Task: estimate the PET-OMAD-S (machine-learned potential) result for LaAuGe [#186].
Answer: ΔH_f -0.93 eV atom⁻¹

Task: estimate the PBE result for AlCo2Ag [#123].
Answer: ΔH_f 0.10 eV atom⁻¹

Q: What does PBEsol give for SrMg2Bi2 [P-3m1]?
A: The ΔH_f is -0.62 eV atom⁻¹.

Task: estimate the r2SCAN result for VCoSi [F-43m].
Answer: ΔH_f -0.54 eV atom⁻¹

Q: What does WC give for galena (PbS) [Fm-3m]?
A: The ΔH_f is -0.56 eV atom⁻¹.
In the lab, it shows a formation enthalpy of -98.3 kJ/mol (galena, 298.15 K).

Task: estimate the PW91 result for ScInGaN3 [#156] (remark: doubtful: it includes the strain energy of another functional's geometry).
Answer: ΔH_f -0.52 eV atom⁻¹

Task: estimate the WC result for Mo3Ag [Cmmm].
Answer: ΔH_f 0.24 eV atom⁻¹

Task: estimate the PET-MAD-S 1.6 (machine-learned potential) result for AgCuSn [R3m].
Answer: ΔH_f 0.23 eV atom⁻¹